Computed values

r2SCAN+rVV10 gives monoclinic Cs6HCl2F3 [C2/m] an electron effective mass m* of 0.71 m_e.

r2SCAN+rVV10 gives triclinic C24H42Br2N2S2Si2 [P-1] an electron effective mass m* of 10.00 m_e.

r2SCAN+rVV10 gives trigonal Ge3Te2Se [P-3m1] an electron effective mass m* of 0.12 m_e.

r2SCAN+rVV10 predicts that YInTeSe [R3m] has an electron effective mass m* of 0.70 m_e.

r2SCAN+rVV10 gives trigonal YCaNaCl6 [P-31c] an electron effective mass m* of 1.80 m_e.

r2SCAN+rVV10 gives triclinic C14H16N2OPd [P-1] an electron effective mass m* of 14.00 m_e.

r2SCAN+U predicts that AgMnF4 [P21/c] has an electron effective mass m* of 3.50 m_e.

r2SCAN+rVV10 gives CsAlH [R-3m] an electron effective mass m* of 0.04 m_e.

r2SCAN+U+rVV10 gives monoclinic CrRb2I5 [Cm] an electron effective mass m* of 4.20 m_e.

DFT (r2SCAN) predicts that orthorhombic PbCa3S4 [Pmmm] has an electron effective mass m* of 0.52 m_e.

r2SCAN+rVV10 predicts that monoclinic Rb6Br2Cl3F [C2/m] has an electron effective mass m* of 0.44 m_e.

DFT (r2SCAN) gives monoclinic Ho2DyK3O6 [C2/m] an electron effective mass m* of 0.67 m_e.

DFT (r2SCAN) predicts that tetragonal Sr2BrClF2 [P4mm] has an electron effective mass m* of 0.54 m_e.

r2SCAN+rVV10 predicts that orthorhombic H5BNCl [Cmc2_1] has an electron effective mass m* of 1.10 m_e.

r2SCAN+rVV10 gives orthorhombic Ca4SbNSe [Cmcm] an electron effective mass m* of 0.38 m_e.

r2SCAN+rVV10 gives monoclinic Tl2Cs2Se3 [C2/m] an electron effective mass m* of 0.49 m_e.

r2SCAN+rVV10 gives monoclinic ZnHgTl2Cl6 [C2/m] an electron effective mass m* of 0.71 m_e.

r2SCAN+rVV10 gives MnN2O2 [P21/m] an electron effective mass m* of 10.00 m_e.

r2SCAN+rVV10 predicts that trigonal NaTe3 [P-3c1] has an electron effective mass m* of 0.20 m_e.

r2SCAN+U predicts that monoclinic CrCdF5 [C2/c] has an electron effective mass m* of 1.90 m_e.

r2SCAN+U gives monoclinic SnCrKO4 [Pm] an electron effective mass m* of 0.51 m_e.

r2SCAN+rVV10 predicts that monoclinic InCdCsAs2 [C2/m] has an electron effective mass m* of 0.16 m_e.

r2SCAN+rVV10 predicts that orthorhombic AuYEuTe3 [Cmcm] has an electron effective mass m* of 0.55 m_e.

DFT (r2SCAN) gives NaLiB4O7 [Fdd2] an electron effective mass m* of 0.65 m_e.